First-principles data

formula, system, method, remark, thermodynamic threshold energy at 0 K [eV]
gas-phase dissociative electron attachment e⁻ + Mo(O)Me → MoMe + O⁻, -, r2SCAN-D4//ωB97X-D3(BJ), not checked against measurements, 4.60
the gas-phase dissociative ionization e⁻ + SiF(OH) → SiF⁺ + OH + 2 e⁻, -, PBE0-D3(BJ)//ωB97X-D3(BJ), not checked against measurements, 12.84
the gas-phase dissociative ionization e⁻ + ZrCl4(PMe3) → ZrCl3(PMe3) + Cl⁺ + 2 e⁻, -, PBE0-D3(BJ)//ωB97X-D3(BJ), not checked against measurements, 17.59
gas-phase dissociative electron attachment e⁻ + TiCl2(OMe)2 → TiCl(OMe)2 + Cl⁻, -, ωB97M-V//ωB97X-D3(BJ), not checked against measurements, 0.38
the gas-phase dissociative ionization e⁻ + GaH2F → GaHF + H⁺ + 2 e⁻, -, CCSD(T)//ωB97X-D3(BJ), not checked against measurements, 16.98
the gas-phase dissociative electron attachment e⁻ + GeF(OH)3 → Ge(OH)3 + F⁻, -, ωB97M-V//ωB97X-D3(BJ), not checked against measurements, 2.10
gas-phase dissociative electron attachment e⁻ + NEt3 → NEt2⁻ + C2H5, parent molecule: triethylamine, PBE0-D3(BJ)//ωB97X-D3(BJ), not checked against measurements, 2.38
gas-phase dissociative ionization e⁻ + InHEt → InH + C2H5⁺ + 2 e⁻, -, r2SCAN-D4//ωB97X-D3(BJ), not checked against measurements, 9.17
the gas-phase dissociative ionization e⁻ + nHexNH2 → NH2CH2CH2CH2CH2 + C2H5⁺ + 2 e⁻, parent molecule: hexylamine, r2SCAN-D4//ωB97X-D3(BJ), -, 11.61
the gas-phase ion-pair formation e⁻ + GaCl(AsH3) → Ga(AsH3)⁺ + Cl⁻ + e⁻, -, r2SCAN-D4//ωB97X-D3(BJ), not checked against measurements, 6.67
the gas-phase ion-pair formation e⁻ + Ni(CO)3(PH3) → Ni(CO)3⁻ + PH3⁺ + e⁻, -, ωB97M-V//ωB97X-D3(BJ), not checked against measurements, 9.81
the gas-phase dissociative ionization e⁻ + Si(nBu)F3 → SiF3⁺ + nBu + 2 e⁻, -, ωB97M-V//ωB97X-D3(BJ), not checked against measurements, 13.29
gas-phase dissociative electron attachment e⁻ + GeMe2(SiH3) → GeMe2⁻ + SiH3, -, B2GP-PLYP-D3(BJ)//ωB97X-D3(BJ), not checked against measurements, 1.46
gas-phase EI fragmentation WCl₂Br + e⁻ → [WClBr]⁺ + Cl + 2e⁻, -, CCSD(T)//ωB97X-D3(BJ), not checked against measurements, 12.27
gas-phase dissociative ionization e⁻ + Zr(NHMe)(OMe)3 → Zr(OMe)3⁺ + NHMe + 2 e⁻, -, ωB97M-V//ωB97X-D3(BJ), not checked against measurements, 9.73
gas-phase ion-pair formation e⁻ + SnEt2Cl2 → SnEt2Cl⁺ + Cl⁻ + e⁻, -, B2GP-PLYP-D3(BJ)//ωB97X-D3(BJ), not checked against measurements, 7.25